Computed values

When GaAgBa (No. 198) is calculated with r²SCAN, the avg. Bader vol. (Ba) is 30.7 Å3, the avg. Bader vol. (Ag) is 29.8 Å3 and the avg. Bader vol. (Ga) is 26.5 Å3.
We ran r2SCAN+rVV10 on Bi3La8Sb3 (No. 5) and found that its avg. Bader vol. (La) is 26.2 Å3, its avg. Bader vol. (Bi) is 43.5 Å3 and its avg. Bader vol. (Sb) is 42.0 Å3.
When Hg2PbSrF8 (No. 119) is calculated with r²SCAN, the avg. Bader vol. (Sr) is 16.2 Å3, the avg. Bader vol. (Pb) is 20.1 Å3, the avg. Bader vol. (Hg) is 17.8 Å3 and the avg. Bader vol. (F) is 14.0 Å3.
We ran r2SCAN+U on V2MgCuBa2F14 (No. 15) and found that its avg. Bader vol. (Ba) is 23.0 Å3, its avg. Bader vol. (Cu) is 9.3 Å3, its avg. Bader vol. (Mg) is 5.1 Å3, its avg. Bader vol. (V) is 7.7 Å3 and its avg. Bader vol. (F) is 13.4 Å3.